Simulation summary

## Mg4HgO5 in I4/m
HSE results
elastic stiffness coefficient c33: 254.5 GPa
elastic stiffness coefficient c44: 110.0 GPa
Poisson's ratio from the Hill-averaged bulk and shear moduli: 0.270
longitudinal wave velocity of the polycrystalline aggregate: 6.689 km/s
polycrystalline transverse sound velocity: 3.755 km/s
θ_D from the mean sound velocity: 569.0 K